Simulation summary

Within DFT (PBEsol), monoclinic Ga3InAg4Sb4 (space group Pm, monoclinic) is found to have an avg. NN distance at the Ga site (15 neighbors) of 3.305 Å.